{"formula": "monoclinic Sn₂CaK₂S₄(100)", "sg": "C2/m", "case": "19.5 Å thin film", "xc": "DFT-LDA", "remark": "doubtful: it includes the strain energy of another functional's geometry", "surface energy [J/m2]": 0.34}